## low-density a-InGaZnO₄ (ρ = 5.24 g/cm³), O atom (bonded to 2 In, 1 Ga and 1 Zn; 3.82 Å from the defect) at an O vacancy (charge +2; the missing O was bonded to 1 In, 1 Ga and 1 Zn; nearest metals Zn at 1.8 Å, In at 2.3 Å, Ga at 2.5 Å, Ga at 3.5 Å and In at 4.0 Å)
LAK on r²SCAN geometries results
remark: such values missed their lab check; a learned potential made the glass; includes a lasting rearrangement of the glass; the sign means little, as η is near 1
¹⁷O C_Q: -1.80 MHz

## amorphous In-Ga-Zn oxide (In:Ga:Zn = 10:1:1), O atom (bonded to 3 In and 1 Zn at 2.12 to 2.18 Å), defect-free, quenched sample 7
r2SCAN results
remark: such values missed their lab check; a learned potential made the glass
¹⁷O C_Q: 2.52 MHz
η (EFG): 0.14

## a-InGaO (In:Ga = 2:1), O atom (bonded to 2 In and 1 Ga; 2.53 Å from the defect) at an O vacancy holding one H (charge -1; as H on metal; the missing O was bonded to 2 In and 2 Ga; nearest metals In at 1.9 Å, Ga at 2.1 Å, In at 2.2 Å, Ga at 2.3 Å and Ga at 3.4 Å)
r2SCAN results
remark: such values missed their lab check; a learned potential made the glass; it may ionize in a larger cell; metals trap two of the electrons, and in HSE06 such forms are almost never as stable as charge +1; includes a lasting rearrangement of the glass
¹⁷O C_Q: 5.18 MHz
η (EFG): 0.77

## amorphous In-Ga-Zn oxide (In:Ga:Zn = 1:1:4), O atom (bonded to 1 Ga and 2 Zn; 3.04 Å from the defect) at an O vacancy (charge +2; the missing O was bonded to 1 In and 2 Zn; nearest metals Zn at 1.9 Å, Zn at 2.2 Å, Zn at 2.6 Å, In at 3.0 Å and In at 3.4 Å)
LAK on r²SCAN geometries results
remark: such values missed their lab check; a learned potential made the glass
¹⁷O C_Q: 4.25 MHz

## amorphous In-Ga-Zn oxide (In:Ga:Zn = 3:2:1), O atom (neighbours Ga at 1.82 Å (which has 4 O), Zn at 1.95 Å (4 O), In at 2.10 Å (6 O); 3.83 Å from the defect) at an O vacancy holding one H (charge -1; as H on metal; the missing O was bonded to 1 In and 2 Ga; nearest metals Ga at 1.8 Å, In at 2.4 Å, Ga at 2.8 Å, In at 3.4 Å and Ga at 3.5 Å)
HSE06 on r²SCAN geometries results
remark: such values missed their lab check; a learned potential made the glass; it may ionize in a larger cell; metals trap two of the electrons, and in HSE06 such forms are almost never as stable as charge +1
¹⁷O C_Q: 4.65 MHz
η (EFG): 0.54

## a-GaZnO (Ga:Zn = 2:1), O atom (bonded to 1 Ga and 2 Zn; 2.73 Å from the defect) at an O vacancy with two H 3.4 and 5.8 Å away (charge +2; as one H on metal and a hydroxyl; the missing O was bonded to 2 Ga and 1 Zn; the metals nearest to the vacant site are Ga at 1.7 Å, Ga at 2.0 Å, Zn at 2.2 Å, Ga at 3.3 Å and Zn at 3.4 Å)
r2SCAN results
remark: such values missed their lab check; a learned potential made the glass; includes a lasting rearrangement of the glass
¹⁷O C_Q: 5.27 MHz
η (EFG): 0.53

## a-InZnO (In:Zn = 2:1), O atom (bonded to 1 In and 3 Zn; 3.54 Å from the defect) at interstitial H (charge +1; as a hydroxyl; nearest metals In at 2.6 Å, Zn at 2.6 Å, In at 2.7 Å, In at 2.7 Å and In at 3.0 Å)
r2SCAN results
remark: such values missed their lab check; a learned potential made the glass; includes a lasting rearrangement of the glass
¹⁷O C_Q: -1.37 MHz
η (EFG): 0.37

## a-InGaO (In:Ga = 1:5), O atom (bonded to 2 In and 1 Ga; 3.89 Å from the defect) at interstitial H (charge +1; as a hydroxyl; nearest metals Ga at 2.4 Å, Ga at 2.5 Å, Ga at 2.6 Å, Ga at 2.8 Å and Ga at 3.1 Å)
HSE06 on r²SCAN geometries results
remark: such values missed their lab check; a learned potential made the glass; includes a lasting rearrangement of the glass
¹⁷O C_Q: 5.28 MHz

## a-In–Ga–Zn–O with cation ratio In:Ga:Zn = 2:1:3, O atom (bonded to 2 In and 2 Zn at 2.00 to 2.26 Å), defect-free, quenched sample 4
r2SCAN results
remark: such values missed their lab check; a learned potential made the glass
¹⁷O C_Q: 2.33 MHz
η (EFG): 0.48

## a-InGaO (In:Ga = 1:1), O atom (bonded to 3 In and 1 Ga at 1.99 to 2.38 Å), defect-free, quenched sample 8
HSE06 on r²SCAN geometries results
remark: such values missed their lab check; a learned potential made the glass
¹⁷O C_Q: 1.59 MHz

## amorphous In-Ga oxide (In:Ga = 1:2), O atom (bonded to 2 In and 1 Ga at 1.81 to 2.08 Å), defect-free, quenched sample 3
r2SCAN results
remark: such values missed their lab check; a learned potential made the glass
¹⁷O C_Q: 5.54 MHz
η (EFG): 0.20

## a-In–Ga–Zn–O with cation ratio In:Ga:Zn = 1:3:6, O atom (bonded to 1 Ga and 3 Zn; 3.57 Å from the defect) at an O vacancy with one H 3.6 Å away (charge -1; as H on metal; the missing O was bonded to 4 Zn; the metals nearest to the vacant site are Zn at 1.6 Å, In at 1.6 Å, Zn at 1.9 Å, Zn at 3.3 Å and Zn at 3.5 Å)
LAK on r²SCAN geometries results
remark: such values missed their lab check; a learned potential made the glass; metals trap two of the electrons, and in HSE06 such forms are almost never as stable as charge +1
¹⁷O C_Q: 1.68 MHz